Computed values

| formula | symmetry | system | method | remark | result |
|---|---|---|---|---|---|
| a-InGaZnO (In:Ga:Zn = 3:2:1) | - | In atom (bonded to 5 O; to 6 O without the defect; 2.37 Å from the defect) at an O vacancy (charge 0; the missing O was bonded to 2 In and 2 Ga; nearest metals Ga at 1.7 Å, Ga at 1.8 Å, In at 2.0 Å, In at 2.4 Å and In at 3.5 Å) | r2SCAN | not checked against measurements; a learned potential made the glass; includes a lasting rearrangement of the glass; with the core hole its sign may differ | initial-state In 1s binding-energy shift (relative to its element's mean in the defect-free film) 0.48 eV; initial-state In 1s binding-energy shift (relative to the same atom without the defect) 0.41 eV |
| gaseous TiCl3(NEtMe) | - | name: trichloro(ethylmethylamido)titanium | G0W0@ωB97X-D3(BJ)//ωB97X-D3(BJ) | not checked against measurements | binding energy of occupied level 1 (counted from the highest, with levels of like energy grouped) 9.7 eV; binding energy of occupied level 2 (counted from the highest, with levels of like energy grouped) 11.2 eV; binding energy of occupied level 3 (counted from the highest, with levels of like energy grouped) 11.6 eV; binding energy of occupied level 4 (counted from the highest, with levels of like energy grouped) 12.1 eV; binding energy of occupied level 5 (counted from the highest, with levels of like energy grouped) 12.4 eV; binding energy of occupied level 6 (counted from the highest, with levels of like energy grouped) 12.7 eV |
| H2/Al3Sc(111) adsorption system (Al/Sc-terminated, 4.3 N(CH3)2/nm² preadsorbed) | - | in-plane cell area 1.16 nm² | rev-vdW-DF2 | - | shortest bond from adsorbate H to surface Sc 2.15 Å; H-H bond length within the adsorbate 0.80 Å |
| baddeleyite (zirconium dioxide) | - | complex formed by Ti incorporated on the Zr sublattice and Ca incorporated on the Zr sublattice, charge -1, spin 1/2, about C1 symmetry, nucleus: Zr with 7 O at 1.99 to 2.35 Å, 2.19 Å from the atom with the most spin | DD-PBE0 on HSE06 geometries | this charge is never the stable one | quadrupole coupling eQVzz/h of ⁹¹Zr -39.7 MHz; net spin on the atom (in its Voronoi cell) -0.015 electrons |
| zinc-blende indium phosphide | F-43m | Si incorporated on the P sublattice, charge 0, spin 1/2, about Cs symmetry, nucleus: P with 4 In at 2.56 to 2.59 Å, 4.14 Å from the atom with the most spin, mean of 2 alike | DD-PBE0 on HSE06 geometries | sensitive to the k-mesh; the isotropic part lacks core polarization | isotropic ³¹P hyperfine coupling a 17.9 MHz; axial ³¹P hyperfine coupling b (A∥ = a + 2b) 20.1 MHz |
| the gas-phase silylation Ir(acac)(cod) + SiHCl3 → Ir(SiCl3)(cod) + Hacac | - | Hacac: acetylacetone (enol), acac: acetylacetonate, cod: 1,5-cyclooctadiene | ωB97X-D3(BJ) | - | Ir-O distance (reacting bond in the first reactant) 2.06 Å; Ir-O Mayer bond order (reacting bond in the first reactant) 0.87; Hirshfeld charge on the Ir in the first reactant 0.20 e; H-Si distance (reacting bond in the second reactant) 1.47 Å; H-Si Mayer bond order (reacting bond in the second reactant) 0.94 |
| the reaction chd* → cyclo[CH2CHCHCHCHCH]* + H* on Rh(111) precovered with 6.0 Cl per nm² | - | 1.01 nm² cell, chd: 1,3-cyclohexadiene | harmonic transition-state theory on optB88-vdW//rev-vdW-DF2 | the same calculation in rev-vdW-DF2 missed its lab check on clean surfaces' barriers; the layer rearranges into a higher form than its reference, and a lower one may exist; may be too fast, as any rise to the separated fragments isn't counted | log10 of the forward rate constant in s⁻¹ (200 °C) 10.5; log10 of the forward rate constant in s⁻¹ (300 °C) 10.9; log10 of the forward rate constant in s⁻¹ (400 °C) 11.2 |
| slab of GaN(0001) passivated with NH2 on ¾ of its uppermost Ga atoms and NH3 on the remaining ¼, at an added HCl coverage of 1.0 per nm² | - | reaction HCl(g) → HCl(surface, split or whole), surface area of 1.05 nm² per cell | HSE06//r2SCAN+rVV10 | not checked against measurements; a rebuilt layer, which a real surface needn't reach; the polar slab has an unscreened field | mean reaction energy (from zero up to this coverage) -1.39 eV |